[r2SCAN+rVV10] C14H16O3 (P21/m): pressure coefficient of the band gap dE_g/dP = -67.7 meV/GPa, calculated ∂E_g/∂(ln V) = 0.80 eV, calculated direct band gap deformation potential ∂E_g,dir/∂ln V = 0.50 eV, inverse volume compressibility = 11.9 GPa
[r2SCAN+U] InCrWO₆ (P3̄1c): pressure coefficient of the band gap dE_g/dP = 0.0 meV/GPa, calculated ∂E_g/∂(ln V) = 0.00 eV, calculated direct band gap deformation potential ∂E_g,dir/∂ln V = 0.01 eV, log-log slope of magnetic moment versus volume = 0.12, inverse volume compressibility = 179 GPa
[DFT (r2SCAN)] MnV₂Se₄ (C2/m): pressure coefficient of the band gap dE_g/dP = -8.5 meV/GPa, calculated ∂E_g/∂(ln V) = 0.55 eV, calculated direct band gap deformation potential ∂E_g,dir/∂ln V = 0.42 eV, log-log slope of magnetic moment versus volume = 0.35, inverse volume compressibility = 64.7 GPa
[DFT (r2SCAN)] Nd3BeCrS7 (P63) (remark: 4f levels left out; 4f moments left out): pressure coefficient of the band gap dE_g/dP = -48.9 meV/GPa, calculated ∂E_g/∂(ln V) = 3.01 eV, calculated direct band gap deformation potential ∂E_g,dir/∂ln V = 3.05 eV, log-log slope of magnetic moment versus volume = 0.19, inverse volume compressibility = 61.5 GPa